Computed values

DFT-r2SCAN predicts that Mg3VIr4 in P4/mmm has a shortest V–Ir bond length of 2.59 Å and a shortest Mg–Ir bond length of 2.64 Å.

DFT-r2SCAN gives Ca2PtZn4Ge3 in P-4m2 an average interband ε₂ between 800 and 2500 nm of 23.

DFT-r2SCAN gives Ca2Rh3PtGe4 in P-4m2 a calcium electric field gradient (Vzz) of 1.01 ×10²¹ V/m², an EFG asymmetry parameter η at the Ca site of 0.06, an unsigned quadrupole coupling constant (QCC) of Ca of 0.992 MHz and a highest pure quadrupole resonance frequency of calcium of 0.212 MHz.

DFT-r2SCAN predicts that WMoNi14 in P4/mmm has a total spin mag. moment incl. SO coupling of 3.17 μB per formula unit.

DFT-r2SCAN predicts that Sc2ZrNiCu2Ga3 in Amm2 has a ⟨q_Bader⟩(Sc) of 1.56 e, a ⟨q_Bader⟩(Zr) of 1.51 e, a ⟨q_Bader⟩(Ni) of -0.92 e, a ⟨q_Bader⟩(Cu) of -1.23 e and a ⟨q_Bader⟩(Ga) of -0.42 e.

DFT-r2SCAN predicts that Ce3PdPt2Sn3 in P-62m has a Pt 5d PDOS per atom integrated over occupied states of 8.9, a centroid of the occupied Pt 5d PDOS (EF = 0) of -3.67 eV, a Sn 5s PDOS per atom integrated over occupied states of 1.4, a centroid of the occupied Sn 5s PDOS (EF = 0) of -7.74 eV, a Sn 5p PDOS per atom integrated over occupied states of 2.7 and a centroid of the occupied Sn 5p PDOS (EF = 0) of -2.93 eV.

DFT-r2SCAN gives Sc4RuInGa2 in R-3m an ε′(633 nm) of 3.4 and an ε2 at 633 nm of 16.

Experimentally, Y2Mo3O12 (phase not stated) has an optical gap of 4.1 eV (undoped, sol-gel sample, absorbs water, optical absorption). DFT-HSE06 predicts that Y2Mo3O12 (yttrium molybdate) in C2/c has a calculated band-gap energy of 4.63 eV.

DFT-r2SCAN predicts that Ba2Ag4ZnIn3 in P-4m2 has a volume-normalized absorption cross section of a small nanosphere in water (400–700 nm) of 31 μm²/μm³ and a volume-normalized absorption cross section of a small nanosphere in water (700–1350 nm) of 4.5 μm²/μm³.

DFT-HSE06 predicts that Cs2Sr2BiAs in P4mm has a calculated band-gap energy of 1.53 eV.

DFT-r2SCAN gives LaAg3Ga2 in C2/m an interband ε2 at 0.5 eV of 97, an interband ε2 at 0.75 eV of 53, an interband ε2 at 1 eV of 36, an interband ε2 at 1.25 eV of 27, an interband ε2 at 1.5 eV of 20 and an interband ε2 at 2 eV of 14.

r2SCAN+U gives FeOF (iron oxyfluoride) in P2_1/c an electron effective mass of 6.10 mₑ.